IrSe2 (C2/m)
functional: DFT (r2SCAN)
nearest neighbours (Ir–Se): 2.44 Å

EuYTl2 (P4/mmm)
functional: DFT (r2SCAN)
formation energy: -0.5 eV per atom

Sb2AsS2 (C2/m)
functional: r2SCAN+rVV10 shifted to the HSE06 gap
refractive index at long wavelengths: 3.79
electronic permittivity: 14.4
refractive index at 589 nm: 4.36
birefringence at long wavelengths: 0.306
birefringence at 589 nm: 1.150
onset of direct absorption at 1 per μm: 0.90 eV

NaCa2TcH6 (Fm-3m)
functional: DFT (r2SCAN)
electron density of states mass: 2.1 m_e
effective density of conduction states at 300 K: 7.6e+19 per cm³
distance to the next conduction band: 0.63 eV
hole mass: 4.6 m_e
hole density of states mass: 19 m_e
effective density of valence states at 300 K: 2.1e+21 per cm³

ThNpS3 (Pnma)
functional: DFT (r2SCAN)
nearest neighbours (Np–S): 2.85 Å
nearest neighbours (Th–S): 2.85 Å

TlBa2MnCl8 (P-1)
functional: r2SCAN+U+rVV10
field gradient Vzz (Mn): -1.52 ×10²¹ V/m²
field gradient's asymmetry (Mn): 0.21
quadrupole coupling size (Mn): 12.1 MHz
highest NQR line (Mn): 3.61 MHz

Zr2AuZn (Amm2)
functional: DFT (r2SCAN)
absorption of a small sphere in water (400 to 700 nm): 18 μm²/μm³
absorption of a small sphere in water (700 to 1350 nm): 6.1 μm²/μm³

Sc3Hf2Zr3 (Immm)
functional: DFT (r2SCAN)
bulk modulus: 78 GPa

NiSc6Br10 (P-1)
functional: r2SCAN+rVV10
mean Bader basin volume (Ni): 27.8 Å³
mean Bader basin volume (Sc): 11.5 Å³
mean Bader basin volume (Br): 34.5 Å³

MoGaGe (P3212)
functional: DFT (r2SCAN)
interband ε2 (0.5 eV): 23
interband ε2 (0.75 eV): 16
interband ε2 (1 eV): 18
interband ε2 (1.25 eV): 16
interband ε2 (1.5 eV): 18
interband ε2 (2 eV): 18

C10H17N5O5 (P21)
functional: r2SCAN+rVV10
distance to the next valence band: 0.00 eV

Pt4GeSi3 (Pm)
functional: DFT (r2SCAN)
field gradient Vzz (Ge): -7.05 ×10²¹ V/m²
field gradient's asymmetry (Ge): 0.86
quadrupole coupling size (Ge): 33.4 MHz
highest NQR line (Ge): 5.22 MHz